compound  space group  theory  remark  result
Al₄MgAs₄Se  R3m, No. 160  GGA-PBEsol  -  reciprocal of the direction-averaged inverse hole effective mass 0.309 mₑ
Bi₂Pb₃Se₆  R3̄m, No. 166  LAK  -  reciprocal of the direction-averaged inverse hole effective mass 0.323 mₑ
Zn₃HgCdSe₅  R3m, No. 160  r²SCAN-L  -  reciprocal of the direction-averaged inverse hole effective mass 0.241 mₑ
AgGeNS  C2/c  GGA-PBEsol  doubtful  reciprocal of the direction-averaged inverse hole effective mass 1.843 mₑ
SnZn₃CdO₆  R3m, No. 160  r²SCAN  -  reciprocal of the direction-averaged inverse hole effective mass 0.399 mₑ
InK₄I₅  I4/m, No. 87  GAM  -  reciprocal of the direction-averaged inverse hole effective mass 0.746 mₑ
Ga₂SeTeS  Cc, No. 9  GGA-PBEsol  -  reciprocal of the direction-averaged inverse hole effective mass 0.842 mₑ; G_VRH 19.97 GPa; modulus of elasticity (Hill average) 49.62 GPa; frequency of the highest optical mode at Γ in the computed cell 305.7 cm^-1; mixing enthalpy with respect to Imm2 Ga₂SeTe₂ and Imm2 Ga₂SeS₂ 15.32 meV per atom; Hill-averaged Poisson ratio 0.242
SiCO4  C2221  r²SCAN  -  reciprocal of the direction-averaged inverse hole effective mass 1.935 mₑ; G_VRH 69.99 GPa; modulus of elasticity (Hill average) 152.1 GPa; frequency of the highest optical mode at Γ in the computed cell 1224 cm^-1; mixing enthalpy with respect to P41212 SiO₂ and P41212 CO₂ 15.02 meV per atom; Hill-averaged Poisson ratio 0.086
SrLiBi  I41md  r²SCAN  -  reciprocal of the direction-averaged inverse hole effective mass 0.649 mₑ
BaSeCl  Immm, No. 71  M11-L  -  reciprocal of the direction-averaged inverse hole effective mass 1.874 mₑ
TlMgGaI2Br4  C2  LDA  -  reciprocal of the direction-averaged inverse hole effective mass 0.708 mₑ
Li2CaSe2  P-3m1  r²SCAN+rVV10  -  reciprocal of the direction-averaged inverse hole effective mass 0.536 mₑ
HgLiSBr  P3m1, No. 156  GGA-PBEsol  -  reciprocal of the direction-averaged inverse hole effective mass 0.148 mₑ; G_VRH 10.37 GPa; modulus of elasticity (Hill average) 28.39 GPa; stiffness matrix element C11 64.75 GPa; stiffness matrix element C12 41.06 GPa
ordered Sc₀.₅In₀.₅N  Pmmn, No. 59  HLE17  doubtful  reciprocal of the direction-averaged inverse hole effective mass 0.697 mₑ
TiBaP₂O₈  P3̄m1, No. 164  LDA+U  doubtful  reciprocal of the direction-averaged inverse hole effective mass 2.486 mₑ
RbRhS2  R3m  vdW-DF2  -  reciprocal of the direction-averaged inverse hole effective mass 1.454 mₑ